Simulation summary

tantalum(V) oxide (space group #2), on the lattice of V2O5 / DD-PBE0+SOC / computed electronic band gap: 5.29 eV [measured: unstrained Ta2O5 (phase not stated): band gap = 4.0 eV (approximate)]
Ag9NTe3 (space group #221) / HSE06 / computed electronic band gap: 0.00 eV
magnesium molybdenum tungsten nitride (Mg4Mo3WN8) (space group #44), -3% biaxial strain in the (001) plane / r²SCAN / computed electronic band gap: 0.72 eV
Mn-Fe-Co-Ni compound Mn3Fe3Co2Ni4 (space group #10) / PBEsol+DMFT / computed electronic band gap: 0.00 eV
C5H5NO3S (space group #14) / HSE06+D3 / computed electronic band gap: 4.34 eV
CdHg4Se5 (space group I-4) / GGA-PBEsol / computed electronic band gap: 0.00 eV
CrIn12 (space group Im-3) / HSE12s (remark: not the ground state) / computed electronic band gap: 0.00 eV
palmierite-type Ba3Nb2O8, at 3 GPa / M08-SO / computed electronic band gap: 8.30 eV